Simulation summary

r2SCAN meta-GGA run on A-lanthanum oxide, Bi_La defect, net spin 1 μB at charge -1 and 0 μB at charge -2 (remark: one charge is never the lowest (negative U); the same atoms are lower as another defect; such energies were too low in their lab check) finished: vertical absorption energy for exciting an electron from the defect at charge -2 to the conduction band = 2.20 eV